DFT results

Within optB88-vdW, a tin dopant on a germanium site (SnGe) (6-fold site) in ZrRh6Ge4 in P-6m2 (Sn doping level: 12.5%) is found to have a DOS within ~0.4 eV of EF of 0.482 states/eV per atom.
Mn8Al7As in I4/mmm (near configuration) was studied in HISS, where its DOS within ~0.4 eV of EF equals 0.334 states/eV per atom, its degree of spin polarisation around EF equals -51.60 %, its total magnetic moment per cell equals 58.96 μB and its largest on-site spin moment equals 4.013 μB.
Ca5LaN4(010) in C2/m (film 7.2 angstroms in thickness) was studied in WC (remark: doubtful: it includes the strain energy of another functional's geometry), where its specific surface energy equals 1.09 J/m^2.
Within MACE-MPA-0 (machine-learned potential), ScZrRuCo(110) in P4mm (film 9.0 angstroms in thickness) is found to have a specific surface energy of 1.74 J/m^2.
Within hybrid DFT (HSE06), CuCd2AlSe4 in I-4 is found to have an electron band mass of 0.13 m0.
Within DFT (r2SCAN), ZrNiAl-type LaPdSn(10-10) (film 6.6 angstroms in thickness) is found to have a specific surface energy of 1.13 J/m^2.
CdBe2SeS2 in Cc was studied in hybrid DFT (HSE06), where its formation energy per atom equals -0.90 eV atom⁻¹.
As measured, bulk SrO (rock-salt, Fm-3m) has a band gap of 5.9 eV. Within hybrid DFT (HSE06), SrO(10-11) in P6_3/mmc (film 6.0 angstroms in thickness) is found to have a calculated VBM–CBM gap of 2.89 eV.
Within DFT (r2SCAN), the (110) surface of MgAu2Bi in P4/mmm (12.1 Å film) is found to have a ⟨dNN⟩ of 2.870 Å, a slab thickness d between the centres of the outermost atoms of 9.688 Å and a smallest interatomic separation of 2.763 Å.
Within r2SCAN+D3(BJ), Nb2WSe2S4 in Cm is found to have a ρ_calc of 6.017 g/cm³, a ⟨dNN⟩ of 2.455 Å, a unit-cell parameter a of 15.84 Å, a cell parameter along the b axis of 3.364 Å, a unit-cell edge length c of 7.261 Å and an angle β between the conventional lattice vectors a and c of 110.7 degrees.
Within DFT (r2SCAN), K3BiO4(010) in P-1 (film 12.3 angstroms in thickness) is found to have an ionization potential (IP) of 5.20 eV.
A palladium dopant on an iron site (PdFe) in L12 Ni3Fe in Pm-3m (1 out of 8) was studied in PBEsol+SOC, where its DOS within ~0.4 eV of EF equals 0.970 states/eV per atom, its total magnetic moment per cell equals 33.96 μB, its largest on-site spin moment equals 2.871 μB and its magnitude of the largest atomic orbital magnetic moment equals 0.056 μB.